{"formula": "Cs3B6H12Se4Br", "sg": "P63mc", "case": "at 300 K", "xc": "r2SCAN meta-GGA", "frequency at 50% cumulative lattice thermal conductivity [cm^-1]": 27, "frequency at 90% cumulative lattice thermal conductivity [cm^-1]": 52}
{"formula": "orthorhombic-I hafnium dioxide", "case": "at 600 K", "xc": "r2SCAN meta-GGA", "frequency at 50% cumulative lattice thermal conductivity [cm^-1]": 71, "frequency at 90% cumulative lattice thermal conductivity [cm^-1]": 219}
{"formula": "CaNi2TeO6", "sg": "R3", "case": "at 600 K", "xc": "r2SCAN+U", "frequency at 50% cumulative lattice thermal conductivity [cm^-1]": 66, "frequency at 90% cumulative lattice thermal conductivity [cm^-1]": 152}
{"formula": "CuNi3O4", "sg": "Cmmm", "case": "at 300 K", "xc": "r2SCAN+U", "frequency at 50% cumulative lattice thermal conductivity [cm^-1]": 80, "frequency at 90% cumulative lattice thermal conductivity [cm^-1]": 224}
{"formula": "Na2PdO3", "sg": "C2/m", "case": "at 600 K", "xc": "r2SCAN meta-GGA", "frequency at 50% cumulative lattice thermal conductivity [cm^-1]": 99, "frequency at 90% cumulative lattice thermal conductivity [cm^-1]": 233}
{"formula": "ScAgPo2", "sg": "P-3m1", "case": "at 300 K", "xc": "r2SCAN+rVV10", "frequency at 50% cumulative lattice thermal conductivity [cm^-1]": 38, "frequency at 90% cumulative lattice thermal conductivity [cm^-1]": 165}
{"formula": "BaPdS2", "sg": "Cmcm", "case": "at 300 K", "xc": "r2SCAN+rVV10", "frequency at 50% cumulative lattice thermal conductivity [cm^-1]": 55, "frequency at 90% cumulative lattice thermal conductivity [cm^-1]": 150}
{"formula": "dibarium trisilicate", "sg": "P21/c", "case": "at 600 K", "xc": "r2SCAN meta-GGA", "frequency at 50% cumulative lattice thermal conductivity [cm^-1]": 57, "frequency at 90% cumulative lattice thermal conductivity [cm^-1]": 601}